Computed values

| formula | symmetry | case | method | remark | result |
|---|---|---|---|---|---|
| CuGaGeTe$_{4}$(001) slab | I$\bar{4}$, No. 82 | top layer Ga, then 2 Te, from the bulk band edges | r2SCAN+rVV10 | - | EA 4.48 eV |
| HfZrO4 | Pc | Si on Hf's site next to Si on Hf's site, an ordered alloy | r²SCAN | some electrons of Si_Hf–Si_Hf(-2) may be the host's own | (-2/0) level relative to the valence band maximum 4.13 eV |
| LaPS$_{4}$ | I4$_{1}$/acd, No. 142 | Cl at the S position (Cl$_{S}$), 32g site at (0.1, 0.11, 0.0) | r2SCAN+rVV10 with HSE06 band edges | - | FWHM at 300 K of the luminescence from hole capture by a centre of charge 0 0.60 eV |
| Ba$_{3}$Al$_{2}$S$_{6}$(001) slab | C2/c, No. 15 | top layer Ba, then S | r2SCAN+rVV10 | - | E − E$_{VBM}$ of occupied surface states 0.36 eV; scalar surface stress ½ Tr f (positive if tensile) 0.4 N/m |
| YMg$_{10}$Ag$_{2}$(010) slab | Fmmm, No. 69 | top layer 2 Mg, then 2 Mg and YMg$_{2}$ | r²SCAN | - | work function 3.57 eV |
| monoclinic HfO2 | P21/c | Sn on Hf's site next to interstitial O | r²SCAN | the host may rearrange around Sn_Hf–O_i(-4) | metastable (-4/-3) level relative to the valence band maximum 3.60 eV |
| aluminum nitride | - | B at the Al position neighboring Be at the Al position (B$_{Al}$–Be$_{Al}$) | HSE06 | - | association energy (B$_{Al}$ (q = 0) + Be$_{Al}$ (q = 0) → (B$_{Al}$–Be$_{Al}$) (q = 0), positive means attraction) 0.49 eV; association energy (B$_{Al}$ (q = 0) + Be$_{Al}$ (q = -1) → (B$_{Al}$–Be$_{Al}$) (q = -1), positive means attraction) -0.01 eV |
| mercuric fluoride(110) slab | Fm$\bar{3}$m, No. 225 | top layer HgF$_{2}$, then HgF$_{2}$, from the bulk band edges | r²SCAN | - | EA 6.17 eV |